First-principles data

Formula & Symmetry & Method & Mean in-plane plasma energy ħω_p from r²SCAN [eV] \\
\hline
Zr$_{4}$AsSBr$_{4}$ & P-3m1, trigonal & r²SCAN & 4.89 \\